DFT-PBEsol run on tetragonal Ti₄VGe₃ (space group I4/mcm) finished: elastic constant C33 = 277.9 GPa, elastic constant C44 = 57.25 GPa, Poisson's ratio (Hill average) = 0.270, longitudinal speed of sound in a polycrystal = 6.471 km/s, transverse speed of sound in a polycrystal = 3.631 km/s, elastic Debye temperature = 487.6 K
DFT-PBEsol run on Cd4SnS4Se (space group R3m) finished: elastic constant C33 = 114.0 GPa, elastic constant C44 = 35.96 GPa, Poisson's ratio (Hill average) = 0.318, longitudinal speed of sound in a polycrystal = 4.385 km/s, transverse speed of sound in a polycrystal = 2.266 km/s, elastic Debye temperature = 274.3 K
DFT-PBEsol run on rhombohedral Sc₄SbAs₃O₁₂ (space group R3m) finished: elastic constant C33 = 95.16 GPa, elastic constant C44 = 22.29 GPa, highest zone-centre vibration of the computed cell = 739.5 cm⁻¹, energy of mixing from ScAsO3 and ScSbO3 in the R3m structure = 2.295 meV/atom, Poisson's ratio (Hill average) = 0.341, longitudinal speed of sound in a polycrystal = 5.627 km/s
DFT-PBEsol run on hexagonal Ti₂V₂AlN₃ (space group P6₃/mmc) finished: elastic constant C33 = 408.2 GPa, elastic constant C44 = 147.2 GPa, Poisson's ratio (Hill average) = 0.228
DFT-PBEsol run on AgCuSn (space group I4/mmm) finished: elastic constant C33 = 166.7 GPa, elastic constant C44 = 9.50 GPa, Poisson's ratio (Hill average) = 0.399, longitudinal speed of sound in a polycrystal = 3.590 km/s, transverse speed of sound in a polycrystal = 1.470 km/s, elastic Debye temperature = 189.6 K
DFT-PBEsol run on trigonal RbGeSbBr₆ (space group P312) finished: elastic constant C33 = 9.40 GPa, elastic constant C44 = 5.11 GPa, Poisson's ratio (Hill average) = 0.344, longitudinal speed of sound in a polycrystal = 2.100 km/s, transverse speed of sound in a polycrystal = 1.023 km/s, elastic Debye temperature = 102.2 K
DFT-PBEsol run on tetragonal CaLaSe₂ (space group P4/mmm) finished: elastic constant C33 = 155.2 GPa, elastic constant C44 = 22.34 GPa, Poisson's ratio (Hill average) = 0.268
hybrid DFT (HSE06) run on trigonal ZrNbCN (space group P3m1) finished: elastic constant C33 = 614.7 GPa, elastic constant C44 = 139.9 GPa, Poisson's ratio (Hill average) = 0.244
DFT-PBEsol run on TaCrAlC (space group P63mc) finished: elastic constant C33 = 328.6 GPa, elastic constant C44 = 153.2 GPa, Poisson's ratio (Hill average) = 0.225, longitudinal speed of sound in a polycrystal = 6.441 km/s, transverse speed of sound in a polycrystal = 3.838 km/s, elastic Debye temperature = 544.4 K
DFT-PBEsol run on tetragonal Rb₃O₄F (space group I4/mmm) finished: elastic constant C33 = 48.10 GPa, elastic constant C44 = 5.15 GPa, Poisson's ratio (Hill average) = 0.311, longitudinal speed of sound in a polycrystal = 3.252 km/s, transverse speed of sound in a polycrystal = 1.702 km/s, elastic Debye temperature = 209.4 K
DFT-PBEsol run on tetragonal WMoGe₂Si₂ (space group P4/mmm) finished: elastic constant C33 = 450.2 GPa, elastic constant C44 = 182.4 GPa, Poisson's ratio (Hill average) = 0.175, longitudinal speed of sound in a polycrystal = 6.757 km/s, transverse speed of sound in a polycrystal = 4.242 km/s, elastic Debye temperature = 575.9 K
DFT-PBEsol run on Ti4CP2N (space group P-3m1) finished: elastic constant C33 = 383.7 GPa, elastic constant C44 = 193.1 GPa, Poisson's ratio (Hill average) = 0.246, longitudinal speed of sound in a polycrystal = 8.796 km/s, transverse speed of sound in a polycrystal = 5.102 km/s, elastic Debye temperature = 735.5 K
hybrid DFT (HSE06) run on tetragonal WVO₄ (space group I4₁md) finished: elastic constant C33 = 416.0 GPa, elastic constant C44 = 134.6 GPa, Poisson's ratio (Hill average) = 0.293
DFT-PBEsol run on hexagonal ordered In₁.₅Al₀.₅O₃ (space group P6̄m2) finished: elastic constant C33 = 254.5 GPa, elastic constant C44 = 72.44 GPa, Poisson's ratio (Hill average) = 0.341, longitudinal speed of sound in a polycrystal = 6.355 km/s, transverse speed of sound in a polycrystal = 3.123 km/s, elastic Debye temperature = 453.2 K
DFT-PBEsol run on Nb4GeC2Sb (space group P-6m2) finished: elastic constant C33 = 279.8 GPa, elastic constant C44 = 133.9 GPa, Poisson's ratio (Hill average) = 0.295, longitudinal speed of sound in a polycrystal = 6.199 km/s, transverse speed of sound in a polycrystal = 3.341 km/s, elastic Debye temperature = 452.2 K
DFT-PBEsol run on hexagonal PdCu₂Sn₂ (space group P6̄m2) finished: elastic constant C33 = 227.8 GPa, elastic constant C44 = 25.27 GPa, Poisson's ratio (Hill average) = 0.371, longitudinal speed of sound in a polycrystal = 4.164 km/s, transverse speed of sound in a polycrystal = 1.886 km/s, elastic Debye temperature = 243.0 K
hybrid DFT (HSE06) run on CuAl2-type Ta2Ni (space group I4/mcm) finished: elastic constant C33 = 421.5 GPa, elastic constant C44 = 107.7 GPa, Poisson's ratio (Hill average) = 0.317, longitudinal speed of sound in a polycrystal = 4.901 km/s, transverse speed of sound in a polycrystal = 2.536 km/s, elastic Debye temperature = 339.4 K
DFT-PBEsol run on tetragonal V₄MoPt₅ (space group P4/mmm) finished: elastic constant C33 = 463.8 GPa, elastic constant C44 = 183.1 GPa, Poisson's ratio (Hill average) = 0.260, longitudinal speed of sound in a polycrystal = 5.677 km/s, transverse speed of sound in a polycrystal = 3.232 km/s, elastic Debye temperature = 443.8 K
DFT-PBEsol run on tetragonal Ti₄SiBi₂ (space group I4/mcm) finished: elastic constant C33 = 203.9 GPa, elastic constant C44 = 60.14 GPa, Poisson's ratio (Hill average) = 0.249, longitudinal speed of sound in a polycrystal = 4.603 km/s, transverse speed of sound in a polycrystal = 2.662 km/s, elastic Debye temperature = 330.7 K
DFT-PBEsol run on tetragonal ordered YGa₀.₂Al₀.₈ (space group P4/mmm) finished: elastic constant C33 = 86.10 GPa, elastic constant C44 = 66.98 GPa, Poisson's ratio (Hill average) = 0.274, longitudinal speed of sound in a polycrystal = 5.056 km/s, transverse speed of sound in a polycrystal = 2.819 km/s, elastic Debye temperature = 331.1 K
rVV10 run on rhombohedral Ag₂TcI₆ (space group R3̄) finished: elastic constant C33 = 33.34 GPa, elastic constant C44 = 9.91 GPa, Poisson's ratio (Hill average) = 0.322
DFT-PBEsol run on Sc4FeRh3 (space group I4/mmm) finished: elastic constant C33 = 263.0 GPa, elastic constant C44 = 58.40 GPa, Poisson's ratio (Hill average) = 0.304, longitudinal speed of sound in a polycrystal = 5.758 km/s, transverse speed of sound in a polycrystal = 3.058 km/s, elastic Debye temperature = 406.2 K
DFT-PBEsol run on In2Ga4P3Sb3 (space group P3m1) finished: elastic constant C33 = 122.0 GPa, elastic constant C44 = 27.30 GPa, Poisson's ratio (Hill average) = 0.268, Vickers hardness (empirical estimate) = 4.835 GPa
DFT (r2SCAN) run on TaFeGe (space group P-62m) finished: elastic constant C33 = 344.9 GPa, elastic constant C44 = 129.1 GPa, Poisson's ratio (Hill average) = 0.304, longitudinal speed of sound in a polycrystal = 5.524 km/s, transverse speed of sound in a polycrystal = 2.933 km/s, elastic Debye temperature = 406.3 K
DFT-PBEsol run on rhombohedral Cd₂Zn₃STe₄ (space group R3m) finished: elastic constant C33 = 92.17 GPa, elastic constant C44 = 16.57 GPa, Poisson's ratio (Hill average) = 0.330, longitudinal speed of sound in a polycrystal = 3.587 km/s, transverse speed of sound in a polycrystal = 1.807 km/s, elastic Debye temperature = 197.5 K
DFT-PBEsol run on V7Pt (space group I4/mmm) finished: elastic constant C33 = 368.1 GPa, elastic constant C44 = 73.86 GPa, Poisson's ratio (Hill average) = 0.329, longitudinal speed of sound in a polycrystal = 6.186 km/s, transverse speed of sound in a polycrystal = 3.123 km/s, elastic Debye temperature = 442.6 K
DFT-PBEsol run on rhombohedral Zr₂WVC₄ (space group R3m) finished: elastic constant C33 = 474.9 GPa, elastic constant C44 = 211.1 GPa, Poisson's ratio (Hill average) = 0.242, longitudinal speed of sound in a polycrystal = 7.739 km/s, transverse speed of sound in a polycrystal = 4.516 km/s, elastic Debye temperature = 670.2 K
DFT-PBEsol run on rhombohedral KCrSeTe (space group R3m) finished: elastic constant C33 = 67.21 GPa, elastic constant C44 = 23.64 GPa, largest spin moment on one atom = 3.034 μB, Poisson's ratio (Hill average) = 0.256, longitudinal speed of sound in a polycrystal = 3.927 km/s, transverse speed of sound in a polycrystal = 2.248 km/s
DFT-PBEsol run on trigonal CdGa₂HfO₆ (space group P3̄m1) finished: elastic constant C33 = 274.6 GPa, elastic constant C44 = 65.09 GPa, Poisson's ratio (Hill average) = 0.355, longitudinal speed of sound in a polycrystal = 5.818 km/s, transverse speed of sound in a polycrystal = 2.760 km/s, elastic Debye temperature = 407.0 K
DFT-PBEsol run on tetragonal VPd₂Au₂ (space group I4/mmm) finished: elastic constant C33 = 251.0 GPa, elastic constant C44 = 59.54 GPa, Poisson's ratio (Hill average) = 0.369, longitudinal speed of sound in a polycrystal = 4.313 km/s, transverse speed of sound in a polycrystal = 1.967 km/s, elastic Debye temperature = 266.6 K
DFT-PBEsol run on hexagonal Zr₄AlC₂Sb (space group P6̄m2) finished: elastic constant C33 = 241.0 GPa, elastic constant C44 = 99.04 GPa, Poisson's ratio (Hill average) = 0.242, longitudinal speed of sound in a polycrystal = 6.214 km/s, transverse speed of sound in a polycrystal = 3.625 km/s, elastic Debye temperature = 463.6 K
DFT (r2SCAN) run on tetragonal SrGa₂S₄ (space group I422) finished: elastic constant C33 = 122.6 GPa, elastic constant C44 = 24.67 GPa, Poisson's ratio (Hill average) = 0.239, longitudinal speed of sound in a polycrystal = 4.539 km/s, transverse speed of sound in a polycrystal = 2.657 km/s, elastic Debye temperature = 305.1 K